[PBE0-D3(BJ)/SMD//B3LYP-D4] Si–O bond cleavage in the silicon oxynitride cluster model Si(NH₂)₃-OSiH₃ by HF₂⁻ in aqueous solution, 3 added explicit waters, c(etchant) = 1 mol/L, along the associative path (remark: this method missed its lab check): Gibbs energy of the product complex relative to the separated reactants (25 °C) = -9.5 kJ/mol
[LC-ωPBE-D3(BJ)/SMD//B3LYP-D4] oxidation of the In–P bond in the InP cluster model InCl₂(H₂O)-PH₂ by H₂O₂ in aqueous solution, with 3 extra water molecules treated explicitly, 1 mol L⁻¹ etchant, oxidation via a multistep mechanism (remark: this method missed its lab check; includes the metal's uptake of water; the metal may hold too few waters): Gibbs energy of the product complex relative to the separated reactants (25 °C) = -337.4 kJ/mol
[PBE0-D3(BJ)/SMD//B3LYP-D4] aqueous cleavage of the Si-O bond of Si(OH)3-OCH3 (a cluster model of deposited SiO2) by water, associative mechanism, in pure water, 3 extra water molecules treated explicitly (remark: this method missed its lab check): Gibbs energy of the product complex relative to the separated reactants (25 °C) = 4.3 kJ/mol
[PBE0-D3(BJ)/SMD//B3LYP-D4] acid hydrolysis of the Si–O bond in the SiO₂ cluster model Si(OSiH₃)(OH)F-OSiH₃ by aqueous H₃O⁺, 3 added explicit waters, c(etchant) = 1 mol/L, along the associative path (remark: this method missed its lab check; probably too high, as the hydronium must stay beside the bond): Gibbs energy of the product complex relative to the separated reactants (25 °C) = 44.2 kJ/mol